Computed values

We ran r²SCAN+rVV10 on monoclinic AgAlTeS (Cc) and found that its m*$_{DOS}$,e is 0.18 m_e, its m*$_{DOS}$,h is 0.85 m_e, its minimum energy separation to the next conduction band for states near the CBM is 0.39 eV, its smallest principal value of the conduction-band effective mass tensor is 0.18 m_e, its heaviest principal electron mass is 0.20 m_e and its splitting between the spin-up and spin-down conduction band minima is 0.00 eV. We ran a calculation of effective masses (r²SCAN on HSE06+D3's structure, without spin-orbit coupling) on orthorhombic AlHTe (Pbca) and found that its m*$_{DOS}$,e is 0.74 m_e, its m*$_{DOS}$,h is 2.23 m_e, its ⟨m$_{h}$*⟩ is 1.01 m_e, its minimum energy separation to the next conduction band for states near the CBM is 0.00 eV, its smallest principal value of the conduction-band effective mass tensor is 0.21 m_e and its heaviest principal electron mass is 1.06 m_e. We ran r2SCAN on double perovskite Sr$_{2}$MgTeO$_{6}$ (I4/m) and found that its m*$_{DOS}$,e is 0.44 m_e, its m*$_{DOS}$,h is 7.02 m_e, its minimum energy separation to the next conduction band for states near the CBM is 2.62 eV, its smallest principal value of the conduction-band effective mass tensor is 0.42 m_e, its heaviest principal electron mass is 0.47 m_e and its splitting between the spin-up and spin-down conduction band minima is 0.00 eV. When Bi2HfO4S (P21/c) is calculated with r²SCAN+rVV10, the m*$_{DOS}$,e is 0.30 m_e, the m*$_{DOS}$,h is 4.99 m_e, the minimum energy separation to the next conduction band for states near the CBM is 0.31 eV, the smallest principal value of the conduction-band effective mass tensor is 0.21 m_e, the heaviest principal electron mass is 0.75 m_e and the splitting between the spin-up and spin-down conduction band minima is 0.00 eV. When trigonal Ni$_{2}$SiO$_{6}$ (P$\bar{3}$1m) is calculated with r²SCAN, without spin-orbit coupling, at 300 K, the m*$_{DOS}$,e is 0.85 m_e and the m*$_{DOS}$,h is 2.63 m_e. We ran r²SCAN+rVV10, without spin-orbit coupling, at 300 K on orthorhombic BiSbSe$_{3}$ and found that its m*$_{DOS}$,e is 0.44 m_e and its m*$_{DOS}$,h is 3.01 m_e. We ran a calculation of effective masses (r²SCAN on HSE06's structure, without spin-orbit coupling) on triclinic Zr$_{3}$SnO$_{8}$ (P1) and found that its m*$_{DOS}$,e is 1.32 m_e, its m*$_{DOS}$,h is 6.40 m_e, its ⟨m$_{h}$*⟩ is 3.24 m_e, its minimum energy separation to the next conduction band for states near the CBM is 0.68 eV, its smallest principal value of the conduction-band effective mass tensor is 0.96 m_e and its heaviest principal electron mass is 2.02 m_e. We ran r²SCAN+U on monoclinic Bi$_{2}$CoMnO$_{6}$ (C2/c) and found that its m*$_{DOS}$,e is 0.66 m_e, its m*$_{DOS}$,h is 3.84 m_e, its minimum energy separation to the next conduction band for states near the CBM is 0.54 eV, its smallest principal value of the conduction-band effective mass tensor is 0.61 m_e, its heaviest principal electron mass is 0.68 m_e and its splitting between the spin-up and spin-down conduction band minima is 1.14 eV. We ran r2SCAN on tetragonal MgZn$_{4}$O$_{5}$ (I4/m) and found that its m*$_{DOS}$,e is 0.25 m_e, its m*$_{DOS}$,h is 6.64 m_e, its smallest principal value of the conduction-band effective mass tensor is 0.25 m_e, its heaviest principal electron mass is 0.26 m_e, its splitting between the spin-up and spin-down conduction band minima is 0.00 eV and its minimum energy spacing between the highest and second-highest valence bands near the band edge is 0.00 eV. When tetragonal HgZnSiO$_{4}$ (I$\bar{4}$) is calculated with r2SCAN, the m*$_{DOS}$,e is 0.34 m_e, the m*$_{DOS}$,h is 5.41 m_e, the smallest principal value of the conduction-band effective mass tensor is 0.35 m_e, the heaviest principal electron mass is 0.36 m_e, the splitting between the spin-up and spin-down conduction band minima is 0.00 eV and the minimum energy spacing between the highest and second-highest valence bands near the band edge is 0.24 eV. We ran r²SCAN+U+rVV10, without spin-orbit coupling, at 300 K on rhombohedral Be$_{2}$Ni$_{3}$O$_{8}$ (R$\bar{3}$m) and found that its m*$_{DOS}$,e is 2.43 m_e and its m*$_{DOS}$,h is 19.97 m_e. When tetragonal AgCd$_{2}$AlS$_{4}$ (I$\bar{4}$2m) is calculated with r2SCAN, the m*$_{DOS}$,e is 0.21 m_e, the m*$_{DOS}$,h is 5.43 m_e, the minimum energy separation to the next conduction band for states near the CBM is 1.66 eV, the smallest principal value of the conduction-band effective mass tensor is 0.21 m_e, the heaviest principal electron mass is 0.22 m_e and the splitting between the spin-up and spin-down conduction band minima is 0.00 eV. We ran r²SCAN+rVV10, without spin-orbit coupling, at 300 K on RbNbS2 (P63/mmc) and found that its m*$_{DOS}$,e is 2.57 m_e and its m*$_{DOS}$,h is 0.48 m_e. When orthorhombic RaAg$_{2}$GeS$_{4}$ (I222) is calculated with r2SCAN, the m*$_{DOS}$,e is 0.29 m_e, the m*$_{DOS}$,h is 0.51 m_e, the minimum energy separation to the next conduction band for states near the CBM is 1.74 eV, the smallest principal value of the conduction-band effective mass tensor is 0.22 m_e, the heaviest principal electron mass is 0.41 m_e and the splitting between the spin-up and spin-down conduction band minima is 0.00 eV. When triclinic CsSbO(OH)$_{4}$ (P$\bar{1}$) is calculated with r2SCAN, the m*$_{DOS}$,e is 0.50 m_e, the m*$_{DOS}$,h is 15.91 m_e, the minimum energy separation to the next conduction band for states near the CBM is 2.11 eV, the smallest principal value of the conduction-band effective mass tensor is 0.45 m_e, the heaviest principal electron mass is 0.57 m_e and the splitting between the spin-up and spin-down conduction band minima is 0.00 eV. When trigonal ScSnSe$_{3}$ (P$\bar{3}$1m) is calculated with r²SCAN+rVV10, without spin-orbit coupling, at 300 K, the m*$_{DOS}$,e is 1.22 m_e and the m*$_{DOS}$,h is 3.30 m_e.